With DFT (PBEsol), we obtain for Mg3N2(10-10) [#194] (12.0 Å film) an electron affinity of 3.1 eV. With r2SCAN+SOC, we obtain for SrLa2S2F4(100) [#139] (8.0 Å film) an electron affinity of 2.3 eV. Measurements on BN (cubic, F-43m) find an electron affinity of -0.3 eV. Calculations on a sheet of h-BN [P63/mmc] (2 layers) with rev-vdW-DF2 yield an electron affinity of 1.6 eV. With vdW-DF3-opt2, we obtain for a sheet of TiSnPtSe6 [P312] (2 layers) an electron affinity of 5.5 eV. Calculations on a slab cut parallel to the (110) plane of SrCaSn (about 11 Å thick, with Pb for the outermost Ca) with TASK yield an electron affinity of 3.0 eV. With r2SCAN+D4, we obtain for an ultrathin sheet of LiZnCl3 [#12] (2 layers) an electron affinity of 2.9 eV. With DFT (PBEsol), we obtain for the (010) surface of KLi2Sb [Pmmn] (14.0 Å film) an electron affinity of 2.0 eV. Calculations on an ultrathin sheet of SnGeSe2 [#14] (2 layers) with HISS yield an electron affinity of 3.4 eV. Calculations on Sn3Si6C(010) [#44] (3.9 Å film) with hybrid DFT (HSE06) yield an electron affinity of 4.7 eV. Calculations on NpO2(110) [#225] (3.8 Å film) with hybrid DFT (HSE06) yield an electron affinity of 2.4 eV. With hybrid DFT (HSE06), we obtain for SrAuP(001) [#198] (9.8 Å film) an electron affinity of 3.4 eV. Calculations on In3GaAlSb5(100) [#44] (4.5 Å film) with DFT (LDA) yield an electron affinity of 3.9 eV.